Simulation summary

1. dimanganese arsenide (P4/nmm, tetragonal), +3% strain along the [100] axis, no transverse cell relaxation: PET-OMat-S (machine-learned potential) lowest optical phonon at the zone centre (negative if imaginary) 60.76 cm⁻¹
2. Ni<sub>2</sub>Al (Fd-3m, cubic), lattice parameters set to Ni<sub>2</sub>In values: SevenNet-0 (machine-learned potential) lowest optical phonon at the zone centre (negative if imaginary) -73.95 cm⁻¹
3. BaCuGe<sub>2</sub> (R-3m, rhombohedral): PBEsol lowest optical phonon at the zone centre (negative if imaginary) 96.05 cm⁻¹, resistivity from phonons at 300 K (in the basal plane) 22.08 μΩ cm, resistivity from phonons at 300 K (along c) 36.49 μΩ cm, electron-phonon coupling constant λ 0.381, electrons' mean free path at 300 K 8.432 nm
4. CaAg<sub>2</sub>GaGe (I4mm, tetragonal): r2SCAN lowest optical phonon at the zone centre (negative if imaginary) 60.91 cm⁻¹
5. Hg<sub>2</sub>SnGeP<sub>4</sub> (I-4, tetragonal): SevenNet-0 (machine-learned potential) lowest optical phonon at the zone centre (negative if imaginary) 39.93 cm⁻¹
6. Hf<sub>2</sub>SiC (P6<sub>3</sub>/mmc, hexagonal), lattice parameters set to Hf<sub>2</sub>SiN values: HSE06 lowest optical phonon at the zone centre (negative if imaginary) 70.35 cm⁻¹
7. Pt<sub>3</sub>Ni<sub>2</sub>Au (P4/mmm, tetragonal): EAM (force field) lowest optical phonon at the zone centre (negative if imaginary) 52.21 cm⁻¹
8. Ag2ZnPbTe4 (I-42m), at 2 GPa: MACE-MPA-0 (machine-learned potential) lowest optical phonon at the zone centre (negative if imaginary) 21.63 cm⁻¹
9. LaYMn<sub>2</sub>Rh<sub>2</sub>P<sub>4</sub> (C222, orthorhombic): r2SCAN lowest optical phonon at the zone centre (negative if imaginary) 79.19 cm⁻¹
10. TiIr<sub>2</sub> (Cmmm, orthorhombic): PET-OMat-S (machine-learned potential) lowest optical phonon at the zone centre (negative if imaginary) 77.65 cm⁻¹
11. Al<sub>4</sub>PAs<sub>2</sub>Sb (R3m, rhombohedral), at 3 gigapascals: PBEsol lowest optical phonon at the zone centre (negative if imaginary) 43.42 cm⁻¹, mean lattice thermal conductivity at 300 K 21.16 W/(m K), lattice thermal conductivity across the c axis at 300 K 25.63 W/(m K), mean lattice thermal conductivity at 300 K with a single isotope of each element 21.31 W/(m K)
12. Sc<sub>2</sub>ZnSnO<sub>6</sub> (R3, rhombohedral), ε_[0001] = -1%, uniaxial: r2SCAN lowest optical phonon at the zone centre (negative if imaginary) 118.5 cm⁻¹, mean electronic relative permittivity 4.295, long-wavelength refractive index (mean over directions) 2.072, birefringence (extraordinary less ordinary index) -0.063
13. CoAuBi<sub>3</sub> (P2<sub>1</sub>/m, monoclinic): PET-OMat-S (machine-learned potential) lowest optical phonon at the zone centre (negative if imaginary) 29.01 cm⁻¹
14. TaZrCrRu (P4mm, tetragonal): MACE-MPA-0 (machine-learned potential) lowest optical phonon at the zone centre (negative if imaginary) 88.65 cm⁻¹
15. BaSrNCl (R3m, rhombohedral): PBEsol lowest optical phonon at the zone centre (negative if imaginary) 80.67 cm⁻¹, mean lattice thermal conductivity at 300 K 1.987 W/(m K), lattice thermal conductivity across the c axis at 300 K 2.406 W/(m K), lattice thermal conductivity along the c axis at 300 K 1.150 W/(m K), mean lattice thermal conductivity at 300 K with a single isotope of each element 1.996 W/(m K)
16. SrLaPt2Zn2 (P-3m1): PBEsol lowest optical phonon at the zone centre (negative if imaginary) 57.30 cm⁻¹
17. indium niobate (C2/m, monoclinic): PBEsol lowest optical phonon at the zone centre (negative if imaginary) 78.28 cm⁻¹, mean lattice thermal conductivity at 300 K 6.184 W/(m K), mean lattice thermal conductivity at 300 K with a single isotope of each element 6.188 W/(m K)
18. AgCuGa<sub>2</sub>O<sub>4</sub> (P-6m2, hexagonal), at 4.5 gigapascals: PBEsol lowest optical phonon at the zone centre (negative if imaginary) 41.07 cm⁻¹
19. Cd2Zn2S3Se (Cmm2), +2.4% uniaxial strain along [010]: PBEsol lowest optical phonon at the zone centre (negative if imaginary) 51.99 cm⁻¹
20. SiC (P3m1), +3% biaxial strain in the (11-20) plane, other dimensions held: BEEF-vdW lowest optical phonon at the zone centre (negative if imaginary) 163.1 cm⁻¹
21. Si<sub>3</sub>Ge<sub>7</sub> (R3m, rhombohedral), +2% isotropic strain within the (0001) plane: PET-OMat-S (machine-learned potential) lowest optical phonon at the zone centre (negative if imaginary) 48.32 cm⁻¹
22. WCo<sub>8</sub> (I4/mmm, tetragonal): PBEsol lowest optical phonon at the zone centre (negative if imaginary) 138.7 cm⁻¹
23. tantalum diselenide (R-3m, rhombohedral), ε_[11-20] = -1.5%, uniaxial: r2SCAN+D3(BJ) lowest optical phonon at the zone centre (negative if imaginary) 152.1 cm⁻¹
24. CsRbGeBr<sub>4</sub> (I4mm, tetragonal), -1% isotropic strain within the (110) plane: r2SCAN+D3(BJ)-ATM lowest optical phonon at the zone centre (negative if imaginary) -36.14 cm⁻¹